Simulation summary

With r2SCAN+rVV10, we obtain for GaN in the NaCl (B1) structure containing 4.17% beryllium and 4.17% titanium on the metal sites (no applied stress, one SQS realization with cell contents Ga44Be2Ti2N48) a V/N_cation of 18.65 Å3. With r2SCAN+rVV10, we obtain for Mg-Zr co-doped h-BN-like GaN (8.33% Mg, 8.33% Zr of cation sites), constrained to be planar (film constrained in plane to the (0001) net of the wurtzite phase, equibiaxial strain -2%, alloy modeled by one Ga40Mg4Zr4N48 SQS) a V/N_cation of 22.62 Å3, a c/a ratio of 1.644 and a mean of the two in-plane normal stresses (positive in tension) of -28.0 GPa. Calculations on layered hexagonal (held flat) AlN with Be on 12.5% of the cation sites and Sn on 12.5% of the cation sites (stress-free, one quasi-random Al36Be6Sn6N48 cell) with r2SCAN+rVV10 yield a V/N_cation of 20.27 Å3 and a c/a ratio of 1.324. Calculations on GaN in the NaCl (B1) structure containing 4.17% lithium and 4.17% tantalum on the metal sites (no applied stress, one SQS realization with cell contents Ga44Li2Ta2N48) with r2SCAN+rVV10 yield a V/N_cation of 18.87 Å3. Calculations on polar orthorhombic (Pca21) HfO2 with Y on 12.5% of the cation sites and compensating vacancies on 3.12% of the O sites ((001) film under +2% biaxial strain, one quasirandom Hf28Y4O62 supercell, lowest of the unconstrained polarization-reversal paths found, 32 f.u. reversed) with r2SCAN+rVV10 yield a volume per cation at the transition state of 34.87 Å3 and a calculated band-gap energy (at the transition state) of 4.17 eV. With r2SCAN+rVV10, we obtain for Ca and Ti co-doped wurtzite AlN (16.7% and 16.7% of cation sites, respectively) ((0001) film under +3% biaxial strain, one quasirandom Al32Ca8Ti8N48 supercell, lowest of the unconstrained polarization-reversal paths found, 48 f.u. reversed) a volume per cation at the transition state of 23.83 Å3, a lattice parameter ratio c/a of the transition-state structure of 1.467 and a calculated band-gap energy (at the transition state) of 1.52 eV. With r2SCAN+rVV10, we obtain for polar orthorhombic (Pca21) ZrO2 with Sc on 12.5% of the cation sites and compensating vacancies on 3.12% of the O sites ((111) film, biaxial strain ε = 0%, one quasi-random cation arrangement in a Zr28Sc4O62 cell) (remark: the polar phase is strongly distorted) a V/N_cation of 33.84 Å3, an average polar anion displacement relative to the fluorite structure of 0.212 Å and a mean of the two in-plane normal stresses (positive in tension) of 0.4 GPa. With r2SCAN+rVV10, we obtain for antipolar orthorhombic (Pbca) ZrO2 with Al on 6.25% of the cation sites and V on 6.25% of the cation sites (stress-free, one quasi-random Zr28Al2V2O64 cell) a V/N_cation of 32.77 Å3. Calculations on Pbcn-phase HfO2 with Ti substituting 12.5% of the cations (in-plane cell vectors of the polar phase's (111) plane scaled by +2% biaxial strain, own orientation of lowest energy, one special quasi-random Hf28Ti4O64 cell) with r2SCAN+rVV10 yield a V/N_cation of 34.96 Å3 and a mean of the two in-plane normal stresses (positive in tension) of 1.3 GPa. Calculations on Ca-Zr co-doped h-BN-like GaN (16.7% Ca, 16.7% Zr of cation sites), constrained to be planar (film constrained in plane to the (0001) net of the wurtzite phase, equibiaxial strain +2%, alloy modeled by one Ga32Ca8Zr8N48 SQS) with r2SCAN+rVV10 yield a V/N_cation of 24.56 Å3, a c/a ratio of 1.415 and a mean of the two in-plane normal stresses (positive in tension) of -7.5 GPa. With r2SCAN+rVV10, we obtain for ZnS in the flat-layer P6_3/mmc-type hexagonal structure (planarity imposed), 33.3% of cation sites occupied by Cd (no applied stress, one SQS realization with cell contents Zn32Cd16S48) a V/N_cation of 41.86 Å3 and a c/a ratio of 1.421. Calculations on layered hexagonal (flat-constrained) Al0.75Sc0.25N anion-doped with O on 6.25% of anion sites and charge-compensated by vacancies on 2.08% of cation sites (film constrained in plane to the (0001) net of the wurtzite phase, equibiaxial strain -2%, alloy modeled by one Al35Sc12N45O3 SQS) with r2SCAN+rVV10 yield a V/N_cation of 19.77 Å3, a c/a ratio of 1.451 and a mean of the two in-plane normal stresses (positive in tension) of -39.4 GPa. With r2SCAN+rVV10, we obtain for lithium and phosphorus co-doped zinc blende AlN, 4.17 at.% Li and 4.17 at.% P on the cation sublattice (no applied stress, one SQS realization with cell contents Al44Li2P2N48) a V/N_cation of 20.71 Å3. Calculations on Pca21-phase HfO2 with lanthanum on 6.25% of its cation sites, 1.56% of its O sites vacant to compensate and a further 1.56% vacant without compensation (no applied stress, one quasirandom Hf30La2O62 supercell, single-domain homogeneous reversal, Pbcm-mediated, O crossing from one side of the cation planes to the other) with r2SCAN+rVV10 (remark: an electronic state is unsure) yield a volume per cation at the transition state of 32.91 Å3. Calculations on layered hexagonal (held flat) AlN with Mg on 12.5% of the cation sites and Hf on 12.5% of the cation sites, with the dopants filling adjacent basal planes in turn (σ = 0, Al36Mg6Hf6N48 supercell) with r2SCAN+rVV10 yield a V/N_cation of 21.12 Å3 and a c/a ratio of 1.229. With r2SCAN+rVV10, we obtain for aluminum- and scandium-doped Pca2_1 Hf0.5Zr0.5O2 with the two dopants on 3.12% and 3.12% of the cation sites respectively and 1.56% of the O sites vacant for charge compensation (zero stress, single Hf15Zr15AlScO63 SQS, lowest-energy unconstrained switching path found, 32 f.u. reversed) a volume per cation at the transition state of 33.54 Å3 and a calculated band-gap energy (at the transition state) of 4.52 eV. With r2SCAN+rVV10, we obtain for polar orthorhombic (Pca21) ZrO2 with Sr on 6.25% of the cation sites and compensating vacancies on 3.12% of the O sites ((111) film under 0% biaxial strain, one quasirandom Zr30Sr2O62 supercell, lowest of the unconstrained polarization-reversal paths found, 32 f.u. reversed) a volume per cation at the transition state of 34.24 Å3 and a calculated band-gap energy (at the transition state) of 4.05 eV. With r2SCAN+rVV10, we obtain for antipolar orthorhombic (Pbca) Hf0.25Zr0.75O2 with Mg on 6.25% of the cation sites and compensating vacancies on 3.12% of the O sites (stress-free, one quasi-random Zr23Hf7Mg2O62 cell) a V/N_cation of 33.39 Å3. Calculations on polar orthorhombic (Pca21) Hf0.5Zr0.5O2 with La on 6.25% of the cation sites and P on 6.25% of the cation sites (stress-free, one quasi-random Hf14Zr14La2P2O64 cell, uniform polarization reversal with the polar and spacer layers swapping roles) with r2SCAN+rVV10 (remark: the polar phase is strongly distorted; a more distorted form of the stress-free polar phase is lower) yield a volume per cation at the transition state of 34.34 Å3 and a calculated band-gap energy (at the transition state) of 4.26 eV. Calculations on antipolar orthorhombic (Pbca) ZrO2 (clamped to the polar phase's (011) plane at -2% biaxial strain, in its own lowest orientation) with r2SCAN+rVV10 yield a V/N_cation of 33.00 Å3 and a mean of the two in-plane normal stresses (positive in tension) of -7.5 GPa. Calculations on ZrO2, polar orthorhombic Pca21 structure, O sublattice 1.56% vacant with no charge compensation ((001) film at 0% biaxial strain, Zr32O63 cell, lowest unconstrained path found for polarization reversal in 32 formula units) with r2SCAN+rVV10 yield a volume per cation at the transition state of 33.83 Å3 and a calculated band-gap energy (at the transition state) of 1.78 eV. With r2SCAN+rVV10, we obtain for Sr-substituted m-phase Hf0.5Zr0.5O2 (P21/c) with a Sr cation fraction of 6.25% and a compensating O-vacancy fraction of 3.12% (in-plane cell vectors of the polar phase's (001) plane scaled by +2% biaxial strain, own orientation of lowest energy, one special quasi-random Hf15Zr15Sr2O62 cell) a V/N_cation of 35.21 Å3 and a mean of the two in-plane normal stresses (positive in tension) of -0.9 GPa. Calculations on AlN in the flat-layer P6_3/mmc-type hexagonal structure (planarity imposed), 8.33% of cation sites occupied by Y (film constrained in plane to the (0001) net of the wurtzite phase, equibiaxial strain -3%, alloy modeled by one Al44Y4N48 SQS) with r2SCAN+rVV10 yield a V/N_cation of 22.79 Å3, a c/a ratio of 1.817 and a mean of the two in-plane normal stresses (positive in tension) of -20.6 GPa. Calculations on antipolar orthorhombic (Pbca) Hf0.5Zr0.5O2 with Y on 3.12% of the cation sites and H on 1.56% of the anion sites (stress-free, one quasi-random Zr16Hf15YO63H cell) with r2SCAN+rVV10 yield a V/N_cation of 33.41 Å3.